DFT results

tetragonal La2Rh3PtSi4 (space group P-4m2) by DFT-r2SCAN -> lightness (L*) 73, CIELAB a* 6, b* value 4, C* value in CIELAB color space 7
tetragonal VPdPt2 (space group P4/mmm) by DFT-r2SCAN -> magnetization 0.26 T, DOS spin polarization at EF 71 %
SrIn2CrF8 (space group P-1) by r2SCAN+U -> fluorine 2p occupation number per atom 5.6, F 2p-band center vs. VBM (occupied states) -4.80 eV
TiCuAg (space group P4/nmm) by DFT-r2SCAN -> volume 15.3 Å³/atom